| crystal | space group | theory | permittivity at 633 nm (ε1) | permittivity at 633 nm (ε2) |
|---|---|---|---|---|
| TiNb7 | I4/mmm | r²SCAN | -3.3 | 15 |
| tetragonal Sc2Sr2Sb2S | I4/mmm | r2SCAN+rVV10 | 9.8 | 6.6 |
| cubic ZnCo2Si | Fm-3m | r²SCAN | 0.63 | 17 |
| cubic RhFe2Ti | F-43m | r²SCAN | 1.6 | 29 |
| Sr2Ca3Mg | Cmmm | r²SCAN | -8.3 | 4.4 |
| rhombohedral GaPt8Ba3 | R3m | r²SCAN | 4.3 | 23 |
| hexagonal Ti6BTe2 | P-62m | r²SCAN | -1.2 | 22 |
| Mg5Au2 | Ibam | r²SCAN | -18 | 20 |
| tetragonal PtIrNi2 | P4/mmm | r²SCAN | -24 | 29 |
| tetragonal Au3Ni | I4/mmm | r²SCAN | -7.6 | 19 |
| Hf4Ga2CN | P-3m1 | r²SCAN | 3.8 | 20 |
| tetragonal Ga4Pd3La2Ge | P-4m2 | r²SCAN | -6.2 | 17 |
| orthorhombic Mg6Ca6Sr | Immm | r²SCAN | -9.7 | 4.5 |
| hexagonal Rh3ErSi2 | P6/mmm | r²SCAN | 0.81 | 16 |
| cubic AgRhSc2 | Fm-3m | r²SCAN | -2.2 | 9.6 |
| monoclinic PdMg2Si2 | C2/m | r²SCAN | 6.3 | 14 |
| tetragonal AlNi4Zr5 | P4/m | r²SCAN | -1.5 | 23 |
| rhombohedral Zn7Nb6 | R-3m | r²SCAN | -0.22 | 26 |
| Sc2Mg3AgAu2 | P-4m2 | r²SCAN | -3.6 | 10 |
| Ta3MnGa2C2 | P3m1 | r²SCAN | 5.1 | 20 |
| triclinic IrTeSe2 | P1 | r²SCAN | 16 | 14 |
| tetragonal GaPdCu2 | P4/mmm | r²SCAN | -6.1 | 13 |
| orthorhombic Zn5Rh6Ge | Cmmm | r²SCAN | 1.5 | 15 |
| hexagonal In6Y2La | P6/mmm | r²SCAN | -3.1 | 26 |
| orthorhombic In2Pt3Pd3 | Pmmm | r²SCAN | -10 | 29 |
| monoclinic Os2NiLa6Br3 | C2/m | r2SCAN+rVV10 | 8.5 | 9.4 |
| monoclinic Zn2RhGe2 | C2/m | r²SCAN | -2.5 | 27 |
| tetragonal Pt15Mg4Sc | P4/mmm | r²SCAN | -0.28 | 25 |
| orthorhombic GaLa12Si5 | Immm | r²SCAN | -2.8 | 21 |
| Ti3InO | Pm-3m | r²SCAN | 3.5 | 24 |
| SrLa2YS4 | P2/m | r²SCAN | -1.2 | 2.2 |
| orthorhombic PtPd5Hf2 | Pbam | r²SCAN | 35 | 29 |